Calculated properties

r2SCAN predicts that hexagonal CaLa5Sn3 (P63/mcm, no. 193) has a magnetic moment on the tin atom of -0.05 Bohr magnetons.